the Rh(C₂H₄)₂(acetylacetonato) complex on Rh(211) pre-dosed with 7.9 NH per nm² (1.78 nm² cell, acac: acetylacetonate) was studied in optB88-vdW//rev-vdW-DF2 (remark: the same calculation in rev-vdW-DF2 missed its lab check on clean surfaces; it binds differently on the clean surface), where its weakening of adsorption relative to the clean surface (positive if weaker) equals 1.31 eV.